First-principles data

compound	space group	system	theory	remark	result
NiRh2Zn3	P4/mmm	-	DFT-r2SCAN	-	volume 13 Å³ per atom
double perovskite Ba2LuO6Sb	-	neutral Sb antisite on the Lu site, 40-site supercell, all Δμ = 0 relative to the elemental phases	SCAN+rVV10	doubtful: it includes the strain energy of another functional's geometry	formation energy 7.5 eV
Ge3HfPd3Sc2	Amm2	-	DFT-r2SCAN	-	formation energy -0.9 eV per atom
GaBAs2	P3m1	(11-20) surface, 14.6 Å film	DFT-r2SCAN	-	calculated smallest direct gap 0.893 eV
GeTe3Ti	-	freestanding sheet	DFT-PBEsol	-	work function 4.5 eV
Fe6Al3InSi6	P1	-	DFT-HSE06	-	calculated band gap 1.0 eV
ordered Mg0.375Zn0.625S	P3m1	substitutional As impurity at the S site (site 5 of 8), 1 of 24 replaced	MACE-MPA-0+D3(BJ) (machine-learned potential)	-	substitution energy 3.3 eV
Ta5MoN6	P31m	As substituting for N (next to 5 Ta), 1 in 18	DFT-HSE06	-	substitution energy 6.1 eV